DFT results

crystal, space group, case, theory, remark, ²⁹Si Fermi contact term [MHz], anisotropic ²⁹Si hyperfine constant b (A∥ = a + 2b) [MHz]
β-Si3N4, P63/m, "Al on Si's site next to Si on N's site, charge +1, spin 1/2, on the N site with 3 Si at a mean 1.73 Å, about C1 symmetry, nucleus: Si with 3 N at 1.71 to 1.73 Å and 1 Si at 2.21 Å, 2.21 Å from the atom with the most spin", HSE06, this charge is never the stable one; the isotropic part lacks core polarization, -23.7, -4.56
Si, -, "interstitial Cl (Clᵢ), charge 0, spin 1/2, about C2 symmetry, nucleus: Si with 4 Si at 2.30 to 2.38 Å, 2.37 Å from the atom with the most spin, mean of 2 alike", DD-PBE0 on HSE06 geometries, the cell is far too small for this state; sensitive to the k-mesh; the isotropic part lacks core polarization, -17.5, -1.07
3C-CSi, F4̄3m, "vanadium at the Si position, 3C polytype, charge -1, spin 1, about Td symmetry, nucleus: Si with 4 C at 1.89 Å, 5.34 Å from the atom with the most spin, mean of 12 alike", PBEsol on HSE06 geometries, not a gapped ground state in this method; the isotropic part lacks core polarization, -0.42, -0.06
alpha-quartz O₂Si, P3₂21, "B–Li defect pair (B_{Si}–Liᵢ), charge +1, spin 1/2, about C1 symmetry, nucleus: Si with 4 O at 1.60 to 1.63 Å, 3.45 Å from the atom with the most spin", r2SCAN on HSE06 geometries, the isotropic part lacks core polarization, 2.97, -0.47
sinoite (N₂OSi₂), -, "N–O defect pair (N_{O}–O_{N}), charge +1, spin 1/2, about C1 symmetry, nucleus: Si with 3 N at 1.66 to 1.70 Å and 1 O at 1.78 Å, 1.66 Å from the atom with the most spin", HSE06, the isotropic part lacks core polarization, 38.8, -1.59
O₄SiZr, I4₁/amd, "La–H defect pair (La_{Zr}–Hᵢ), charge +2, spin 1, about C1 symmetry, nucleus: Si with 4 O at 1.60 to 1.64 Å, 1.64 Å from the atom with the most spin", r2SCAN on HSE06 geometries, the defect's images may have set the spin's place; the isotropic part lacks core polarization, 13.0, -0.18